Formula  System  Functional  Result
the reactant complex of the gas-phase abstraction Ir(EtCp)(CO)2 + NH2 → Ir(cyclo[C(CH2CH2)CHCHCHCH])(CO)2 + NH3  doublet  ωB97X-D3(BJ)  carbon–hydrogen distance for the bond that the reaction cleaves 1.10 Å; MBO of the C–H bond that breaks in the reaction 0.96; N-H internuclear distance for the bond formed in going from reactants to products 3.25 Å; Mayer bond order for the nitrogen–hydrogen bond established in the course of the reaction 0.00
reactant complex of the gas-phase abstraction Cu(P(CH3)3)Cp + Cl → Cu(P(CH2)(CH3)2)Cp + HCl  S = 1/2  ωB97X-D3(BJ)  carbon–hydrogen distance for the bond that the reaction cleaves 1.10 Å; MBO of the C–H bond that breaks in the reaction 0.93; Cl-H internuclear distance for the bond formed in going from reactants to products 2.93 Å; Mayer bond order for the chlorine–hydrogen bond established in the course of the reaction 0.02
gas-phase abstraction Ru(C6H6)(chd) + F → Ru(cyclo[CH2CHCHCHCHCH])(C6H6) + HF  chd: 1,3-cyclohexadiene  ωB97X-D3(BJ)  r(C–H) of the reacting bond in the first reactant 1.10 Å; Mayer bond order (MBO) of the reactive C–H bond in the first reactant 0.94; net charge on the Ru atom in reactant 1 by Hirshfeld partitioning 0.32 e; Hirshfeld charge q(C) at the first reactant's reaction site -0.08 e
transition state of the gas-phase abstraction Ru(chd)(CO)3 + Br → Ru(cyclo[CH2CHCHCHCHCH])(CO)3 + HBr  doublet path; chd: 1,3-cyclohexadiene  ωB97X-D3(BJ)  bond-breaking C···H distance 1.50 Å; C–H Mayer BO (bond being broken) 0.34; incipient Br–H bond distance 1.58 Å; Mayer bond order between the bond-forming Br and H atoms 0.68